First-principles data

We ran anisotropic Eliashberg theory in r2SCAN on SrCu₃Si₂ in C2/m and found that its anisotropic Eliashberg Tc (r2SCAN, with any spin-orbit correction) is 0.9 K.
We ran anisotropic Eliashberg theory in r2SCAN on Ti₄GaC₃ MAX phase and found that its anisotropic Eliashberg Tc (r2SCAN, with any spin-orbit correction) is 0.0 K.
When FeB-type ZrSi is calculated with anisotropic Eliashberg theory in r2SCAN, the anisotropic Eliashberg Tc (r2SCAN, with any spin-orbit correction) is 0.0 K.
We ran anisotropic Eliashberg theory in r2SCAN on hcp Cd in P63/mmc (spin-orbit: if heavy) and found that its anisotropic Eliashberg Tc (r2SCAN, with any spin-orbit correction) is 2.7 K.
We ran anisotropic Eliashberg theory in r2SCAN on Nb9Mo7 in Pm-3m and found that its anisotropic Eliashberg Tc (r2SCAN, with any spin-orbit correction) is 0.0 K.
We ran anisotropic Eliashberg theory in r2SCAN on La₅N₄H in C2/m and found that its anisotropic Eliashberg Tc (r2SCAN, with any spin-orbit correction) is 1.6 K.
When LaMgAg in P6̄2m (spin-orbit: if heavy) is calculated with anisotropic Eliashberg theory in r2SCAN, the anisotropic Eliashberg Tc (r2SCAN, with any spin-orbit correction) is 2.2 K.
When Mg₂Zr₄O in C2/m is calculated with anisotropic Eliashberg theory in r2SCAN, the anisotropic Eliashberg Tc (r2SCAN, with any spin-orbit correction) is 2.4 K.
We ran anisotropic Eliashberg theory in r2SCAN on Sc₂SiSe in Cmcm and found that its anisotropic Eliashberg Tc (r2SCAN, with any spin-orbit correction) is 0.0 K.
When CaZr₂Pd₉ in P4/mmm is calculated with anisotropic Eliashberg theory in r2SCAN, the anisotropic Eliashberg Tc (r2SCAN, with any spin-orbit correction) is 0.0 K.
We ran anisotropic Eliashberg theory in r2SCAN on Sc₃TiN₄ in R3̄m (spin-orbit: if heavy) and found that its anisotropic Eliashberg Tc (r2SCAN, with any spin-orbit correction) is 0.4 K.
When Nb₄CoGe in P4/mcc is calculated with anisotropic Eliashberg theory in r2SCAN, the anisotropic Eliashberg Tc (r2SCAN, with any spin-orbit correction) is 3.8 K.
We ran anisotropic Eliashberg theory in r2SCAN on Zr₃RuO in Pnma and found that its anisotropic Eliashberg Tc (r2SCAN, with any spin-orbit correction) is 6.2 K.
We ran anisotropic Eliashberg theory in r2SCAN on Sr2Ni3 in Cmce and found that its anisotropic Eliashberg Tc (r2SCAN, with any spin-orbit correction) is 0.0 K.
When Al₃S₄ in Fd3̄m is calculated with anisotropic Eliashberg theory in r2SCAN, the anisotropic Eliashberg Tc (r2SCAN, with any spin-orbit correction) is 0.5 K.
When Sc5Si3 in P63/mcm is calculated with anisotropic Eliashberg theory in r2SCAN, the anisotropic Eliashberg Tc (r2SCAN, with any spin-orbit correction) is 0.0 K.
We ran anisotropic Eliashberg theory in r2SCAN on Zr₂NiGe₂ in C2/m and found that its anisotropic Eliashberg Tc (r2SCAN, with any spin-orbit correction) is 1.3 K.
When BaNb₅O₈ in P4/m is calculated with anisotropic Eliashberg theory in r2SCAN, the anisotropic Eliashberg Tc (r2SCAN, with any spin-orbit correction) is 0.5 K.
We ran anisotropic Eliashberg theory in r2SCAN on Mg6NiRh5 in Immm and found that its anisotropic Eliashberg Tc (r2SCAN, with any spin-orbit correction) is 0.0 K.
We ran anisotropic Eliashberg theory in r2SCAN on Ti3CuO in Cmcm and found that its anisotropic Eliashberg Tc (r2SCAN, with any spin-orbit correction) is 2.7 K.
When Sr₇Pd₅ in C2/m is calculated with anisotropic Eliashberg theory in r2SCAN, the anisotropic Eliashberg Tc (r2SCAN, with any spin-orbit correction) is 0.0 K.
We ran anisotropic Eliashberg theory in r2SCAN on Zr₂AlN MAX phase and found that its anisotropic Eliashberg Tc (r2SCAN, with any spin-orbit correction) is 0.4 K.
When Sc₈ZrN₆ in R3̄ is calculated with anisotropic Eliashberg theory in r2SCAN, the anisotropic Eliashberg Tc (r2SCAN, with any spin-orbit correction) is 0.0 K.
When Sc₃Ni₂Al₄ in P6̄ is calculated with anisotropic Eliashberg theory in r2SCAN, the anisotropic Eliashberg Tc (r2SCAN, with any spin-orbit correction) is 0.2 K.